First-principles data

Calculations on the gas-phase dissociation SiHEt⁺ → SiH⁺ + C2H5 with ωB97M-V//ωB97X-D3(BJ) (remark: not checked against measurements) yield a reaction energy for dissociation at 0 K of 2.67 eV.
With HSE06-D3//r2SCAN+rVV10, we obtain for amorphous HfO2 with 6.7 F per nm², with adsorbed O2 (not dissociated, surface concentration 0.84E14 cm-2) (remark: not checked against measurements; one small patch, and a learned potential made the glass; the surface is metastable, as it has a lower form) an E_ads (negative for stable adsorption) of -0.22 eV.
With PBE0-D3(BJ)//ωB97X-D3(BJ), we obtain for the loss of Cl⁻ from MoH2Cl2 on gas-phase electron attachment to leave neutral MoH2Cl (remark: not checked against measurements) a thermochemical threshold at 0 K of 0.44 eV.
Calculations on off-center H on Si's site in CoSi (space group P213) with PBEsol + defect scattering theory (remark: not checked against measurements; only the initial slope, as a whole at.% may add far less; may not be converged with the cell's size; it's magnetic in only some functionals) yield a Δρ0/c in the dilute limit of 988 μΩ cm per at.%.
Calculations on a free-standing (001) nanofilm (thickness 0.64 nm) of titanium trialuminide (Al3Ti) (space group I4/mmm) (D022 structure, 3 atomic layers, both faces Al-terminated) with r²SCAN yield a g(EF), electronic density of states per atom at the Fermi level of 0.550 states/(eV atom).
With r²SCAN, we obtain for a Zn atom (bonded to 4 O; 2.97 Å from the defect) at interstitial H (charge -1; as H on metal; nearest metals In at 1.9 Å, In at 1.9 Å, Zn at 3.0 Å, Ga at 3.3 Å and In at 3.4 Å) in amorphous In-Ga-Zn oxide (In:Ga:Zn = 2:2:1) (remark: not checked against measurements; a learned potential made the glass; usually not the lowest form at this charge; without the cell's charged background, about 0.2 eV higher per unit of positive charge; with the core hole its sign may differ) a Zn 1s binding energy shift in the initial-state approximation, relative to the Zn mean in the pristine film of 0.20 eV and an initial-state Zn 1s core-level binding energy shift relative to the same atom in the defect-free structure of -0.01 eV.
Calculations on BOH* → OH* + B* on Mo(110) with rev-vdW-DF2 (remark: this method missed its lab check) yield a forward barrier Ea,fwd, referenced to the adsorbed reactant of 1.37 eV.
Calculations on an O atom (bonded to 3 In at 2.03 to 2.20 Å) in amorphous InGaZnO_x (In/Ga/Zn molar ratio 3/1/2) (quenched structure 6, no defects) with LAK on r2SCAN geometries (remark: such values missed their lab check; a learned potential made the glass) yield a ¹⁷O NMR quadrupolar coupling parameter C_Q of 2.73 MHz.
Calculations on the gas-phase dissociative electron attachment e⁻ + B(OiPr)3 → B(OiPr)2⁻ + OiPr with PBE0-D3(BJ)//ωB97X-D3(BJ) (remark: not checked against measurements) yield a thermochemical threshold at 0 K of 5.24 eV.
Calculations on a Si atom (in Cl3Si; bonded to 3 Cl, and to Si of the surface) of reacted SiCl4 (split into Cl3Si (on Si) and Cl (on Si)) on clean Si(100)-p(2×2) surface with asymmetric dimers (adsorbate coverage of 0.85 per nm²) with r2SCAN+rVV10 (remark: other products may be lower) yield a shortest Si–Cl bond length of 2.04 Å, a max. Si-Cl bond distance of 2.06 Å, a distance from Si to the surface Si atom it is bonded to of 2.32 Å and a height along the surface normal, measured from the adsorbate-free slab's topmost heavy atom of 1.8 Å.
Calculations on the aqueous conversion of [SrF(OH)(H2O)6] (distorted dodecahedral, singlet) to [SrF(OH)(H2O)4] (trigonal prismatic, singlet) (reaction balanced with liquid water) with ωB97M-V/SMD//B3LYP-D4 with no outer waters (remark: not checked against measurements) yield a standard Gibbs free energy change at 25 °C of 8.6 kJ mol⁻¹.
With LAK on r2SCAN geometries, we obtain for a Ga atom (bonded to 4 O; 3.12 Å from the defect) at an O vacancy holding two H (charge 0; as two H on metals; the missing O was bonded to 2 In and 2 Zn; nearest metals Zn at 1.8 Å, Zn at 2.0 Å, In at 2.2 Å, Ga at 3.4 Å and Ga at 3.5 Å) in amorphous InGaZnO4 generated with a cooling rate of 270 K/ps (remark: such values missed their lab check; a learned potential made the glass; includes a lasting rearrangement of the glass) a NQCC C_Q for Ga-71 of 15.4 MHz.
Calculations on gaseous SnCl(OH)2 (name: chlorodihydroxotin) with ωB97M-V//ωB97X-D3(BJ) yield an energy change of the cation on relaxation from the neutral geometry of -1.03 eV and an anion energy change on optimisation from the neutral molecule's geometry of -0.86 eV.
Calculations on the gas-phase bond fission of SeO2Cl2 yielding SeO2Cl + Cl with CCSD(T)//ωB97X-D3(BJ) (remark: not checked against measurements) yield a bond strength (BDE, 0 K) of 2.05 eV.
Calculations on the reaction Al(C2H5)2(acac)* → Al(C2H5)(acac)* + C2H5* on Al/Ir-terminated IrAl(110) (acac: acetylacetonate) with RPBE//rev-vdW-DF2 (remark: a bond is so stretched that an adsorbate may be little more than its pieces; the reactant is unbound in this method, so this means little) yield a forward barrier Ea,fwd, referenced to the adsorbed reactant of 0.25 eV.
Calculations on the aqueous SiH2(SiH3)–Cl + H3O⁺ acid hydrolysis reaction (Si–Cl cleavage, cluster model of Si following a halogen etch) (1 M etchant, 3 more waters treated explicitly, associative channel) with ωB97M-V/SMD//B3LYP-D4 (remark: this method missed its lab check; no saddle was found, so a constrained structure stands in for it; probably too high, as the hydronium must stay beside the bond) yield an electronic energy of transition state 1 (silicon–oxygen bond formation) referenced to the infinitely separated reactants of -2.3 kJ mol⁻¹.